Simulation summary

clean α-Al2O3(0001) surface, surface Al atom (bonded to 6 O; 0.7 Å below the adsorbate-free surface's top heavy atom) beside reacted SF4 (split into F3S (on O) and F (on Al)), coverage 0.73 per nm² by PBEsol ΔSCF on r²SCAN+rVV10 geometries (remark: its lab check passed, but had no case like this; other products may be lower) => core-level Al 2p3/2 binding-energy shift (relative to the substrate's own line) -0.14 eV
hydroxylated monoclinic ZrO2(001), with 7.5 bridging OH per nm², Al atom (in C4H10AlO; bonded to O and C, and to 3 O of the surface) of the adsorbed product of the step O-H* + AlMe2(OiPr) → O-AlMe(OiPr)* + CH4, coverage 0.93 per nm² by PBEsol ΔSCF on r²SCAN+rVV10 geometries (remark: not checked against measurements; the product may have lower forms) => core-level Al 2p3/2 binding-energy shift (relative to Al bonded to O and 2 C in gaseous AlMe2(OiPr)) -1.20 eV
amorphous InGaZnO4 with 6.9 OH groups/nm², Al atom (in C2H6AlO; bonded to O and C, and to 2 O of the surface) of the adsorbed product of the step O-AlEt2* + H2O → O-AlEt(OH)* + C2H6 (earlier: AlEt3 monomer binds at O-H and loses Et as C2H6), coverage 0.86 per nm² by HSE06 ΔSCF on r²SCAN+rVV10 geometries (remark: not checked against measurements; one small patch, and a learned potential made the glass; the surface is metastable, as it has a lower form; the product may have lower forms) => core-level Al 2p3/2 binding-energy shift (relative to Al bonded to 3 C in gaseous AlEt3) -1.10 eV
AlN(0001), with three F for every four top Al atoms, surface Al atom (bonded to 3 N and F; 1.8 Å below the adsorbate-free surface's top heavy atom) beside intact adsorbed EtSH, coverage 1.00 per nm² by PBEsol ΔSCF on r²SCAN+rVV10 geometries (remark: its lab check passed, but had no case like this; the slab has an unscreened polarization field; the slab's own field lowers the top's lines by roughly 0.55 eV against the substrate's; a bond of the surface opens) => core-level Al 2p3/2 binding-energy shift (relative to the substrate's own line) 0.81 eV